Within r²SCAN, cleavage on the (001) plane of ZrO2 (P42/nmc) (tetragonal structure, cut between atomic planes 0.56 Å apart, with O outermost on both sides) is found to have an unrelaxed separation energy at an opening displacement of 1.4 Å of 2.447 J/m2, an unrelaxed separation energy at an opening displacement of 1.9 Å of 2.787 J/m2, an unrelaxed separation energy at an opening displacement of 2.6 Å of 2.998 J/m2, an unrelaxed separation energy at an opening displacement of 3.6 Å of 3.090 J/m2 and a rigid separation energy in the large-separation limit of 3.107 J/m2.